Interstitial helium diffusion in ZrN (zirconium nitride) (space group No. 225) was studied in r2SCAN+rVV10 + harmonic transition-state theory on rescaled r2SCAN geometries and vibrations (remark: not checked against measurements; most of the impurity would be trapped at vacancies, so a measured diffusivity would be lower), where its log₁₀[D(100 °C)/(m² s⁻¹)] equals -20.8, its log₁₀[D(400 °C)/(m² s⁻¹)] equals -14.3, its log₁₀[D(800 °C)/(m² s⁻¹)] equals -11.3, its activation energy for diffusion from the Arrhenius slope at 400 °C equals 1.08 eV and its log10 of the diffusion pre-exponential factor D0 (m²/s) at 400 °C equals -6.2. Within RPBE + harmonic transition-state theory on rescaled r2SCAN geometries and vibrations, interstitial fluorine diffusion in ZrC (zirconium carbide) (space group No. 225) (at the energy minimum F displaces one C atom and sits on its lattice site) (remark: not checked against measurements; most of the impurity would be trapped at vacancies, so a measured diffusivity would be lower; reaching this path from the most stable site may cost more) is found to have a log₁₀[D(100 °C)/(m² s⁻¹)] of -52.0, a log₁₀[D(400 °C)/(m² s⁻¹)] of -32.2, a log₁₀[D(800 °C)/(m² s⁻¹)] of -23.1, an activation energy for diffusion from the Arrhenius slope at 400 °C of 3.28 eV and a log10 of the diffusion pre-exponential factor D0 (m²/s) at 400 °C of -7.7. Within r2SCAN + harmonic transition-state theory, F migration by the interstitial mechanism in ZrSi2 (space group Cmcm) (in the fastest direction, along [100]) (remark: not checked against measurements; most of the impurity would be trapped at vacancies, so a measured diffusivity would be lower) is found to have a log₁₀[D(100 °C)/(m² s⁻¹)] of -14.5, a log₁₀[D(400 °C)/(m² s⁻¹)] of -10.7, a log₁₀[D(800 °C)/(m² s⁻¹)] of -9.0, an activation energy for diffusion from the Arrhenius slope at 400 °C of 0.63 eV and a log10 of the diffusion pre-exponential factor D0 (m²/s) at 400 °C of -6.0. F migration by the interstitial mechanism in Nb4N3 (space group I4/mmm) (at rest F takes a site of N and pushes that atom out, in the fastest direction, nearly isotropic) was studied in r2SCAN+rVV10 + harmonic transition-state theory on rescaled r2SCAN geometries and vibrations (remark: not checked against measurements; the lowest interstitial has a host atom off its site, which may take a high barrier to reach; most of the impurity would be trapped at vacancies, so a measured diffusivity would be lower), where its log₁₀[D(100 °C)/(m² s⁻¹)] equals -49.9, its log₁₀[D(400 °C)/(m² s⁻¹)] equals -30.4, its log₁₀[D(800 °C)/(m² s⁻¹)] equals -21.4, its activation energy for diffusion from the Arrhenius slope at 400 °C equals 3.23 eV and its log10 of the diffusion pre-exponential factor D0 (m²/s) at 400 °C equals -6.2. H migration by the interstitial mechanism in Ta5N6 (space group P63/mcm) (no tunneling, in the slowest direction, within the (001) plane) was studied in r2SCAN+rVV10 + harmonic transition-state theory on rescaled r2SCAN geometries and vibrations (remark: not checked against measurements; the real crystal is probably full of vacancies, unlike this ideal one; most of the impurity would be trapped at vacancies, so a measured diffusivity would be lower), where its log₁₀[D(100 °C)/(m² s⁻¹)] equals -44.5, its log₁₀[D(400 °C)/(m² s⁻¹)] equals -27.2, its log₁₀[D(800 °C)/(m² s⁻¹)] equals -19.2, its activation energy for diffusion from the Arrhenius slope at 400 °C equals 2.87 eV and its log10 of the diffusion pre-exponential factor D0 (m²/s) at 400 °C equals -5.7. Within r2SCAN+rVV10 + harmonic transition-state theory on rescaled r2SCAN geometries and vibrations, interstitial chlorine diffusion in Ti2CN (space group No. 141) (parallel to [001], the direction of highest diffusivity, at equilibrium Cl replaces one C and pushes it off its site) (remark: not checked against measurements; the lowest interstitial has a host atom off its site, which may take a high barrier to reach; in the undisturbed crystal it would dissolve less, bind to vacancies much more strongly and perhaps move faster; the small cell strains the interstitial, raising its energy; the small cell strains the saddle, raising its energy; a lower path may have been missed; most of the impurity would be trapped at vacancies, so a measured diffusivity would be lower; reaching this path from the most stable site may cost more) is found to have a log₁₀[D(100 °C)/(m² s⁻¹)] of -65.5, a log₁₀[D(400 °C)/(m² s⁻¹)] of -39.5, a log₁₀[D(800 °C)/(m² s⁻¹)] of -27.6, an activation energy for diffusion from the Arrhenius slope at 400 °C of 4.30 eV and a log10 of the diffusion pre-exponential factor D0 (m²/s) at 400 °C of -7.4. Within RPBE + harmonic transition-state theory on rescaled r2SCAN geometries and vibrations, interstitial sulfur diffusion in MoSi2 (molybdenum disilicide) (space group No. 139) (easiest diffusion direction, lying in (001)) (remark: not checked against measurements; most of the impurity would be trapped at vacancies, so a measured diffusivity would be lower) is found to have a log₁₀[D(100 °C)/(m² s⁻¹)] of -19.2, a log₁₀[D(400 °C)/(m² s⁻¹)] of -13.7, a log₁₀[D(800 °C)/(m² s⁻¹)] of -11.2, an activation energy for diffusion from the Arrhenius slope at 400 °C of 0.91 eV and a log10 of the diffusion pre-exponential factor D0 (m²/s) at 400 °C of -6.9. He migration by the interstitial mechanism in Ta2N (space group P-31m) (in the fastest direction, within the (001) plane) was studied in RPBE + harmonic transition-state theory on rescaled r2SCAN geometries and vibrations (remark: not checked against measurements; most of the impurity would be trapped at vacancies, so a measured diffusivity would be lower; reaching this path from the most stable site may cost more), where its log₁₀[D(100 °C)/(m² s⁻¹)] equals -9.4, its log₁₀[D(400 °C)/(m² s⁻¹)] equals -8.3, its log₁₀[D(800 °C)/(m² s⁻¹)] equals -7.8, its activation energy for diffusion from the Arrhenius slope at 400 °C equals 0.18 eV and its log10 of the diffusion pre-exponential factor D0 (m²/s) at 400 °C equals -6.9.